DFT results

Formula, Space group, System, Theory, Remark, Result
monoclinic zirconium dioxide, -, "N-H pair (N_{O}–Hᵢ), charge -1, spin 1/2, on the O site with 3 Zr at a mean 2.09 Å, about C1 symmetry, nucleus: Zr with 7 O at 2.03 to 2.30 Å, 3.97 Å from the atom with the most spin", r²SCAN on HSE06 geometries, "hardly checked against measurements for such a metal; this charge is never the stable one; much of the isotropic part may be the PAW potential's error; the isotropic part is numerically unsure by about 3 MHz; the orbital term is left out, and may be large; the isotropic part lacks core polarization; in a test radical the isotropic part was over 25% off the all-electron value", isotropic component of the ⁹¹Zr hyperfine tensor 5.61 MHz
adsorbate-free W (110) facet, -, "surface W atom (bonded to 10 W, and to C and Co of the adsorbate; level with the adsorbate-free surface's top heavy atom) beside reacted CoCp(CO)2 (split into C6H5CoO (on W) and CO (on W)), adsorbed at an areal density of 0.88/nm²", r²SCAN ΔSCF on r²SCAN+rVV10 geometries, "its lab check passed, but had no case like this; other products may be lower", W 4f7/2 core-electron binding energy (CEBE) from E_F on a scale anchored to one measured line 31.30 eV; binding energy offset of the tungsten 4f7/2 photoemission peak from the substrate's own peak -0.09 eV; initial-state contribution to the substrate-referenced tungsten 4f7/2 binding-energy shift -0.01 eV; final-state contribution to the W 4f7/2 core-level shift relative to the substrate peak -0.08 eV
amorphous In-Ga-Zn oxide (In:Ga:Zn = 2:1:2), -, "Zn atom (bonded to 5 O at 1.90 to 2.29 Å), defect-free, quenched sample 4", r²SCAN with semicore states, such values missed their lab check; a learned potential made the glass, ⁶⁷Zn quadrupolar coupling constant C_Q 16.1 MHz
cubic purple plague, "Fm3̄m, no. 225", O at an interstitial site (Oᵢ), PBEsol + defect scattering theory, not checked against measurements; spin-orbit coupling would change it, "residual resistivity increase per at.% of defects, dilute limit 11.6 μΩ cm per at.%"